Relaxed structures from a DFT study of the aqueous cleavage of the Si-Si bond of SiH2(OH)-SiH(SiH3)2 (a cluster model of silicon) by HF2⁻; 3 further explicit waters

They can include metastable forms and fragments. Learned potentials proposed many of the starting structures.

An intermediate (2 F, 17 H, 4 O and 4 Si atoms, charge -1, singlet), relaxed in B3LYP-D4 in a continuum of water:
27
pbc="F F F"
O -2.052 0.699 1.222
Si -1.765 1.616 2.536
Si 1.753 0.949 -0.961
Si 2.372 -1.278 -1.428
Si 2.375 0.835 1.31
F -2.29 -0.066 -2.856
F -0.623 2.718 2.185
O -1.468 1.561 -1.325
O -1.009 -1.649 0.902
O -1.542 -2.389 -1.656
H -1.616 -0.214 1.114
H -2.972 2.399 2.855
H -1.244 0.817 3.661
H 3.019 1.615 -1.482
H 2.067 -1.709 -2.831
H 3.809 -1.66 -1.232
H 1.612 -2.243 -0.571
H 3.674 0.168 1.658
H 2.464 2.176 1.971
H 1.352 0.083 2.106
H -0.463 1.454 -1.282
H -1.768 1.308 -0.418
H -1.161 -1.931 -0.038
H -1.795 -1.577 -2.151
H -0.045 -1.619 1.006
H -0.757 -2.727 -2.113
H -1.928 0.664 -2.179
